Calculated properties

We ran r²SCAN+rVV10 on GdAgHg$_7$Cd$_3$Te$_4$Se$_8$ (space group P1, No. 1) and found that its theoretical density is 7.02 g/cm³, its energy relative to competing phases is 98 meV/atom and its cohesive energy is 2.43 eV atom⁻¹.